First-principles data

KTaO<sub>3</sub> in its perovskite form, (110) film at 0% biaxial strain, space group Pm-3m, pseudocubic axes a ≤ b; PBEsol on r2SCAN+rVV10 geometries (remark: not checked against measurements); mean Born dynamical charge of oxygen in the a direction -3.30 e; mean oxygen dynamical effective charge along the b axis -3.30 e; mean O Born charge Z* parallel to the c axis -3.30 e
anatase-phase TiO<sub>2</sub> doped with 3 Ti-site and 1 interstitial B per 12-formula-unit cell, minimum-energy configuration among those examined, symmetry P1, at zero applied stress, ideal anatase axes ordered a ≤ b; PBEsol on r2SCAN+rVV10 geometries (remark: not checked against measurements); mean Born dynamical charge of oxygen in the a direction -2.71 e; mean oxygen dynamical effective charge along the b axis -2.55 e; mean O Born charge Z* parallel to the c axis -2.27 e